DFT results

- tetragonal VNi5In (#123): DFT (r2SCAN) R at λ = 450 nm 67 %, R at λ = 550 nm 70 %, R at λ = 633 nm 69 %, R at λ = 650 nm 68 %